{"compound": "Ag2SiS3", "space_group": "Cmc21, no. 36", "method": "r2SCAN+rVV10", "shear modulus [GPa]": 14, "Young's modulus [GPa]": 38}
{"compound": "intermetallic NiCdIn4(001) surface", "space_group": "I4/mcm, no. 140", "system": "non-spin-polarized", "method": "r2SCAN meta-GGA", "work function [eV]": 4.12}